DFT-r2SCAN gives tetragonal Sr4PtAu (P4/mmm, tetragonal) a minimum Sr–Pt interatomic distance of 3.21 Å and a minimum Sr–Au interatomic distance of 3.28 Å.
DFT-r2SCAN predicts that tetragonal LaNiPtGa2 (P4/nmm, tetragonal) has a minimum Ni–Ga interatomic distance of 2.41 Å, a minimum Pt–Ga interatomic distance of 2.52 Å and a minimum La–Ni interatomic distance of 3.20 Å.
DFT-r2SCAN gives cubic Ba2CaPdO6 (Fm-3m, cubic) a minimum Pd–O interatomic distance of 1.94 Å, a minimum Ca–O interatomic distance of 2.24 Å and a minimum Ba–O interatomic distance of 2.96 Å.
r2SCAN+rVV10 gives tetragonal Rb5CuO2Te (P4/mmm, tetragonal) a minimum Cu–O interatomic distance of 1.78 Å, a minimum Rb–O interatomic distance of 2.79 Å and a minimum Rb–Te interatomic distance of 3.74 Å.
DFT-r2SCAN gives orthorhombic HgPd2PtO6 (Cmmm, orthorhombic) a minimum Pt–O interatomic distance of 1.97 Å, a minimum Pd–O interatomic distance of 2.00 Å and a minimum Hg–O interatomic distance of 2.35 Å.
r2SCAN+U predicts that monoclinic Fe4(PO4)3(OH)3 (C2/c, monoclinic) has a minimum H–O interatomic distance of 0.97 Å, a minimum P–O interatomic distance of 1.52 Å and a minimum Fe–O interatomic distance of 1.90 Å.
DFT-r2SCAN gives rhombohedral ordered ScHf0.75Zr0.25N2 (R-3m, rhombohedral) a minimum Hf–N interatomic distance of 2.24 Å, a minimum Sc–N interatomic distance of 2.25 Å and a minimum Zr–N interatomic distance of 2.26 Å.
r2SCAN+rVV10 gives monoclinic Tl3BiBr6 (P21/c, monoclinic) a minimum Bi–Br interatomic distance of 2.86 Å and a minimum Tl–Br interatomic distance of 3.21 Å.
DFT-r2SCAN gives orthorhombic Hf2ZrN (Cmmm, orthorhombic) a minimum Hf–N interatomic distance of 2.17 Å and a minimum Zr–N interatomic distance of 2.43 Å.
DFT-r2SCAN gives trigonal Ba3Bi2WO9 (P-3c1, trigonal) a minimum W–O interatomic distance of 1.93 Å, a minimum Bi–O interatomic distance of 2.21 Å and a minimum Ba–O interatomic distance of 2.66 Å.
r2SCAN+rVV10 predicts that C20H20CuN10O8 (P-1) has a minimum O–H interatomic distance of 1.00 Å, a minimum N–H interatomic distance of 1.03 Å, a minimum C–H interatomic distance of 1.07 Å, a minimum C–N interatomic distance of 1.16 Å, a minimum O–N interatomic distance of 1.24 Å and a minimum C–O interatomic distance of 1.35 Å.
DFT-r2SCAN gives rhombohedral PbAl2Sb2O7 (R32, rhombohedral) a minimum Al–O interatomic distance of 1.72 Å, a minimum Sb–O interatomic distance of 1.96 Å and a minimum Pb–O interatomic distance of 2.63 Å.